Simulation summary

## W-Rh-Ni compound WRhNi2 in No. 123
HISS results
N(E) within ~0.4 eV of EF: 0.727 states/eV per atom

## molybdenum platinum silicide (Mo12PtSi3) in No. 47, V_Mo^0 (site 5 of 5), supercell of 32 atoms
GGA-PBEsol results
N(E) within ~0.4 eV of EF: 0.614 states/eV per atom

## ZrSnO4 in C2/c, (110) surface, 9.2 Å film
GGA-PBEsol results
surface energy per unit area: 1.32 J m-2

## Mn-Fe-Ni compound MnFe2Ni in No. 187, V_Mn^0, vs. pure elements, 36 atoms/cell
r2SCAN+rVV10 results
formation energy: 1.48 eV

## magnesium indium aluminum oxide (Mg3InAlO6) in No. 160, N_O (site 3 of 6), substitution level 1/18
HSE06 hybrid DFT results
theoretical max. energy gap near EF: 3.135 eV
theoretical E_LUMO − E_HOMO: 3.135 eV
total spin moment ms of the cell: 1 Bohr magnetons
maximum local spin moment: 0.560 Bohr magnetons

## Co-In compound CoIn2 in No. 140, (101)-oriented surface, film 4.2 angstroms in thickness
HSE06 hybrid DFT results
theoretical smallest direct gap: 0.339 eV

## Ti-Nb-V-Sn compound TiNbVSn in No. 216, (110)-oriented surface, film 4.5 angstroms in thickness
SevenNet-l3i5 (machine-learned potential) results
surface energy per unit area: 1.01 J m-2

## Cu2ZnSnS4 in I-42m, Re substituting for Sn, 1 in 5
DFT-LDA results
total spin moment ms of the cell: 1.03 Bohr magnetons
maximum local spin moment: 0.555 Bohr magnetons

## hafnium silicide (HfSi2) in No. 15
BEEF-vdW results
N(E) within ~0.4 eV of EF: 0.271 states/eV per atom

## magnesium molybdenum nitride (Mg3MoN3) in No. 63
GGA-PBEsol results
formation energy: -0.65 eV/atom

## kesterite Cu2ZnSnSe4 in I-4, Cl substituting for Se, 1 in 20
r2SCAN+D3(BJ) results
remark: doubtful
energy of substitution: 0.09 eV

## magnesium manganese selenide (Mg2MnSe3) in No. 44, (100)-oriented surface, film 4.2 angstroms in thickness
HSE12 results
remark: not the ground state
magnetization M: 0.83 μB/atom